{"compound": "aqueous cleavage of the Hf-O bond of Hf(OH)3-OAl(OH)2(H2O) (a cluster model of doped or mixed HfO2) by HF with H3O⁺", "system": "3 further explicit waters, etchant at 1 mol/L, its parts already together, a path on which the metal first binds the new group", "method": "r²SCAN-D4/SMD//B3LYP-D4", "remark": "this method missed its lab check; includes the metal's uptake of water; the metal may hold too few waters; forms with a further bridge, which can be much lower, were left out", "ΔG of the reactant complex vs. separated reactants (25 °C) [kJ/mol]": -103.2, "Gibbs energy of activation Δ‡G for TS1 measured from the isolated reactants (formation of the Hf-F bond, 25 °C) [kJ/mol]": -61.4, "Gibbs free energy of the intermediate (bond intact, new non-water ligand on the metal) relative to the separated reactants at 25 °C [kJ/mol]": -139.1, "Gibbs energy at 25 °C of the second transition state, where the hafnium–oxygen bond breaks, referenced to infinitely separated reactants [kJ/mol]": -106.4, "relative Gibbs energy of the post-reaction complex (25 °C, separated reactants as zero) [kJ/mol]": -136.1}
{"compound": "aqueous cleavage of the Si-O bond of Si(OH)3-OCH3 (a cluster model of deposited SiO2) by F⁻", "system": "3 further explicit waters, etchant at 1 mol/L, associative path", "method": "DLPNO-CCSD(T)/CBS//B3LYP-D4 plus ωB97M-V/SMD solvation", "remark": "this method missed its lab check", "ΔG of the reactant complex vs. separated reactants (25 °C) [kJ/mol]": 14.8, "Gibbs energy of activation Δ‡G for TS1 measured from the isolated reactants (formation of the Si-F bond, 25 °C) [kJ/mol]": 41.7, "G_rel of the intermediate (adduct, 25 °C, separated reactants as reference) [kJ/mol]": 25.4, "free energy at 25 °C of the transition state TS2 for Si–O cleavage with 2-fold H transfer relative to the reactants at infinite separation [kJ/mol]": 74.8, "relative Gibbs energy of the post-reaction complex (25 °C, separated reactants as zero) [kJ/mol]": 23.2}
{"compound": "aqueous cleavage of the Zn-O bond of Zn(OH)(H2O)2-OSn(OH)3 (a cluster model of an oxide of In, Ga, Zn or Sn, such as IGZO or ITO) by F⁻", "system": "3 further explicit waters, etchant at 1 mol/L, a path on which the metal first binds the new group", "method": "PBE0-D3(BJ)/SMD//B3LYP-D4", "remark": "this method missed its lab check; includes the metal's uptake of water; the metal may hold too few waters; forms with a further bridge, which can be much lower, were left out", "ΔG of the reactant complex vs. separated reactants (25 °C) [kJ/mol]": -64.1, "Gibbs energy of activation Δ‡G for TS1 measured from the isolated reactants (formation of the Zn-F bond, 25 °C) [kJ/mol]": -34.9, "Gibbs free energy of the intermediate (bond intact, new non-water ligand on the metal) relative to the separated reactants at 25 °C [kJ/mol]": -83.1, "Gibbs energy at 25 °C of the second transition state, where the zinc–oxygen bond breaks, referenced to infinitely separated reactants [kJ/mol]": -48.1, "relative Gibbs energy of the post-reaction complex (25 °C, separated reactants as zero) [kJ/mol]": -70.7}
{"compound": "aqueous-phase F⁻ attack that cleaves the Si–N bond of the SiN_x model cluster Si(NH2)(OH)2-NH2", "system": "3 further explicit waters, etchant at 1 mol/L, associative path", "method": "LC-ωPBE-D3(BJ)/SMD//B3LYP-D4", "remark": "this method missed its lab check", "ΔG of the reactant complex vs. separated reactants (25 °C) [kJ/mol]": 26.2, "Gibbs energy of activation Δ‡G for TS1 measured from the isolated reactants (formation of the Si-F bond, 25 °C) [kJ/mol]": 65.8, "ΔG for forming the first intermediate, an adduct, from the separate reactants at 25 °C [kJ/mol]": 43.8, "free energy of the hydrogen-transfer transition state TS2 with respect to the isolated reactants at 25 °C [kJ/mol]": 52.1, "G(INT2, adduct) − G(separated reactants) at 25 °C [kJ/mol]": 37.9, "G(INT3, adduct) − G(separated reactants) at 25 °C [kJ/mol]": 31.6}
{"compound": "rupture of the silicon–silicon bond in a Si(SiH3)F2-SiH3 cluster representing silicon by two molecules of HF in aqueous medium", "system": "3 further explicit waters, etchant at 1 mol/L, its parts already together, associative path", "method": "LC-ωPBE-D3(BJ)/SMD//B3LYP-D4", "remark": "this method missed its lab check", "ΔG of the reactant complex vs. separated reactants (25 °C) [kJ/mol]": 26.3, "Gibbs energy of activation Δ‡G for TS1 measured from the isolated reactants (formation of the Si-F bond, 25 °C) [kJ/mol]": 29.1, "G_rel of the intermediate (adduct, 25 °C, separated reactants as reference) [kJ/mol]": 26.6, "G(TS2) − G(separated reactants) for Si–Si breaking with 3 H transfers at 25 °C [kJ/mol]": 107.8, "relative Gibbs energy of the post-reaction complex (25 °C, separated reactants as zero) [kJ/mol]": -103.4}
{"compound": "HF2⁻ attack on a Ge(OH)F2-OGe(OH)3 cluster representing GeO2 with Ge–O bond rupture in aqueous medium", "system": "3 further explicit waters, etchant at 1 mol/L, associative path", "method": "LC-ωPBE-D3(BJ)/SMD//B3LYP-D4", "remark": "this method missed its lab check", "ΔG of the reactant complex vs. separated reactants (25 °C) [kJ/mol]": 7.3, "ΔG at 25 °C from the separated reactants to the first transition state (Ge–F bond formation with hydrogen transfer) [kJ/mol]": 23.2, "ΔG for forming the first intermediate, an adduct, from the separate reactants at 25 °C [kJ/mol]": -31.9, "G_rel of the second TS (H transfer and Ge–F bond formation, 25 °C, zero at the isolated reactants) [kJ/mol]": -8.1, "G(INT2, adduct) − G(separated reactants) at 25 °C [kJ/mol]": -44.2, "ΔG(TS3, H transfer) vs. separated reactants at 25 °C [kJ/mol]": -30.5}
{"compound": "wet-etch step in which aqueous F⁻ breaks the Si(OH)F-Si bond on a Si(100)-like edge of the H-capped Si10 cage", "system": "3 further explicit waters, etchant at 1 mol/L, associative path", "method": "LC-ωPBE-D3(BJ)/SMD//B3LYP-D4", "remark": "this method missed its lab check", "ΔG of the reactant complex vs. separated reactants (25 °C) [kJ/mol]": 18.1, "ΔG for forming the first intermediate, an adduct, from the separate reactants at 25 °C [kJ/mol]": 10.7, "ΔG(separated reactants → Int2) at 25 °C, with the bond cleaved and a new substituent on the central atom [kJ/mol]": 47.5, "ΔG(TS3, H transfer) vs. separated reactants at 25 °C [kJ/mol]": 44.5, "relative Gibbs energy of the post-reaction complex (25 °C, separated reactants as zero) [kJ/mol]": -73.8}
{"compound": "acid hydrolysis of the Ge–O bond in the GeO2 cluster model Ge(OH)3-OGe(OH)3 by aqueous H3O⁺", "system": "3 further explicit waters, etchant at 1 mol/L, associative path", "method": "PBE0-D3(BJ)/SMD//B3LYP-D4", "remark": "this method missed its lab check; probably too high, as the hydronium must stay beside the bond", "ΔG of the reactant complex vs. separated reactants (25 °C) [kJ/mol]": 20.4, "ΔG for forming the first intermediate, an adduct, from the separate reactants at 25 °C [kJ/mol]": 48.1, "G(INT2, adduct) − G(separated reactants) at 25 °C [kJ/mol]": 51.2, "ΔG(TS3, H transfer) vs. separated reactants at 25 °C [kJ/mol]": 51.9, "G(INT3, adduct) − G(separated reactants) at 25 °C [kJ/mol]": 52.9, "Gibbs free energy of the fourth transition state (Ge-O bond cleavage) relative to the separated reactants at 25 °C [kJ/mol]": 51.3}